{"compound": "Ni2SmGe2", "space_group": "I4/mmm", "method": "Meep, on r2SCAN", "WGP extinction ratio at 248 nm [dB]": 37.5, "transmission of the wire grid at 248 nm [%]": 43}
{"compound": "TaBaSe3", "space_group": "P6_3/mmc", "method": "r2SCAN+rVV10", "magnetic moment per atom [μ_B/atom]": 0.00}
{"compound": "Pt3Li2Ge", "space_group": "R-3m", "method": "r2SCAN, from the Fermi surface", "average plasma frequency [eV]": 4.12}
{"compound": "AuPdO2", "space_group": "C2/m", "system": "wavelength: 633, thickness: 10", "method": "r²SCAN", "R at 633 nm [%]": 34, "−ε′/ε″ (633 nm)": 0.00, "perceptual lightness L*": 63, "red–green coordinate a*": 2, "CIE b*": -1, "chroma √(a*² + b*²)": 3}
{"compound": "IrAl2O6", "space_group": "P4_2/mnm", "method": "HSE", "theoretical bandgap [eV]": 0.99}
{"compound": "Ru2TaTi", "space_group": "Fm-3m", "method": "r²SCAN", "atomic volume [Å³/atom]": 15.1}
{"compound": "Ga2CuAgTe2Se2", "space_group": "C2", "method": "r2SCAN+rVV10", "K_0 [GPa]": 59}
{"compound": "LiCuIn2Te4", "space_group": "I-4", "method": "HSE", "theoretical bandgap [eV]": 1.52}
{"compound": "LTO NiLa2O4", "method": "r2SCAN+U", "modulus of rigidity (G) [GPa]": 70, "tensile modulus [GPa]": 181}
{"compound": "CoZn2TeO6", "space_group": "C2/c", "method": "r2SCAN+U", "mean free path at which the normalized cumulative κ_ph reaches 0.5 at 300 K in r²SCAN+U BTE calculations [nm]": 115.5, "4-phonon to total scattering rate ratio τ_4ph⁻¹/τ_tot⁻¹ for heat-carrying modes (phonon BTE, r2SCAN+U, 300 K) [%]": 5.2, "enhancement of lattice thermal conductivity by isotopic purification at 300 K (r2SCAN+U) [%]": 1.17}
{"compound": "IrNiSi", "space_group": "F-43m", "method": "GGA-PBEsol", "resistivity ρ at 300 K [μΩ cm]": 4.5}
{"compound": "SnVO5P", "space_group": "P-1", "method": "r2SCAN+U", "ρ_calc [g/cc]": 4.60, "energy above the lowest-energy combination of other phases [meV atom⁻¹]": -3}
{"compound": "Bi2O2(TeO3)", "space_group": "Aem2", "system": "gap: HSE06, wavelength: 633, thickness: 500", "method": "r2SCAN with independent particles and HSE06's gap, at long wavelengths", "index of refraction n(λ → ∞) at the independent-particle level": 2.187, "Δn(ω→0) in the IPA": 0.051, "experiment": "refractive index = 2.35 (smirnite, at 589 nm, least principal value)"}
{"compound": "LaZn3As3", "space_group": "Pnma", "method": "r2SCAN+rVV10", "modulus of rigidity (G) [GPa]": 41, "tensile modulus [GPa]": 104}
{"compound": "Cs3SCl", "space_group": "Pnma", "system": "(100) surface", "method": "r²SCAN", "VBM depth below vacuum [eV]": 2.51}
{"compound": "rhombohedral LaGaO3", "space_group": "R-3c", "method": "r²SCAN", "lattice thermal conductivity along the a axis at 300 K from the Boltzmann transport equation with r2SCAN [W m⁻¹ K⁻¹]": 3.11, "component of the lattice thermal conductivity tensor along b at 300 K (DFT-r2SCAN, BTE) [W m⁻¹ K⁻¹]": 3.11, "κ_L along c at 300 K (r2SCAN-BTE) [W m⁻¹ K⁻¹]": 4.09, "phonon MFP at 50% of cumulative κ_L at 300 K from the Boltzmann transport equation with r2SCAN [nm]": 2.9, "isotopically pure average lattice thermal conductivity at 300 K (r2SCAN, BTE) [W m⁻¹ K⁻¹]": 3.44, "relative weight of four-phonon processes in the scattering of heat-conducting phonons at 300 K (r2SCAN Boltzmann transport) [%]": 18.3}